First-principles data

Within PBEsol ΔSCF on r2SCAN+rVV10 geometries, a C atom (bonded to 2 H, N and C; C-N 1.41 Å, C-C 1.51 Å) of intact adsorbed NEt3 on (2×2)-O_hcp/Ru(0001) at θ_O = 0.25 (adsorbed at a surface density of 0.99 × 10¹⁴ per cm²) (remark: its lab check passed, but had no case like this) is found to have an EB(C 1s) (EF = 0, calibrated to one experimental line) of 285.14 eV.

A C atom (bonded to H and 2 C; one of 4 alike) of intact adsorbed MgCp2 on adsorbate-free Ir(111) (adsorbed at a surface density of 0.98 × 10¹⁴ per cm²) was studied in r2SCAN ΔSCF on r2SCAN+rVV10 geometries (remark: its lab check passed, but had no case like this; partly dissociated, with a bond stretched by over 18%), where its EB(C 1s) (EF = 0, calibrated to one experimental line) equals 283.82 eV.

A C atom (bonded to O and W, and to Ti of the surface) of intact adsorbed W(CO)6 on bare (100) face of TiN (adsorbed at a surface density of 0.86 × 10¹⁴ per cm²) was studied in r2SCAN ΔSCF on r2SCAN+rVV10 geometries (remark: its lab check passed, but had no case like this), where its EB(C 1s) (EF = 0, calibrated to one experimental line) equals 284.56 eV.

A C atom (bonded to 2 H, C and Ru, and to 3 Mo of the surface) of intact adsorbed (2,4-dimethylpentadienyl)(ethylcyclopentadienyl)ruthenium on adsorbate-free Mo(110) (adsorbed at a surface density of 0.89 × 10¹⁴ per cm²) was studied in RPBE ΔSCF on r2SCAN+rVV10 geometries (remark: its lab check passed, but had no case like this; partly dissociated, with a bond stretched by over 18%), where its EB(C 1s) (EF = 0, calibrated to one experimental line) equals 284.96 eV.